formula, symmetry, theory, remark, result
ordered MoS1.2Se0.8, "Cm, #8", HSE06+D3(BJ), -, calculated lowest direct band-gap energy E_dir 2.028 eV; hole effective mass (harmonic mean over directions) 0.749 m_e
Li2Na2ZrS3Se, "P1, #1", PBEsol, doubtful: it relaxed to a cell whose proportions differ from the given one's by over 8%, calculated lowest direct band-gap energy E_dir 2.272 eV